First-principles data

DFT-r2SCAN run on La2Co2Zn15 (R-3m) finished: energy of formation = -0.23 eV/atom
DFT-r2SCAN run on La3Ru2In2 (Pnma) finished: energy of formation = -0.50 eV/atom
r2SCAN+rVV10 run on TlCr2Se4 (P2/m) finished: energy of formation = -0.69 eV/atom
r2SCAN+rVV10 run on CrPoCl (Pmmn) finished: energy of formation = -0.78 eV/atom
r2SCAN+rVV10 run on Rb2LaCeSe4 (P2/m) finished: energy of formation = -2.05 eV/atom
DFT-r2SCAN run on LiPt(SO4)2 (C2/m) finished: energy of formation = -1.30 eV/atom
r2SCAN+rVV10 run on Rb3SbAt (C2/m) finished: energy of formation = -0.91 eV/atom
r2SCAN+rVV10 run on Rb3Ce2ScTe6 (C2/m) finished: energy of formation = -1.59 eV/atom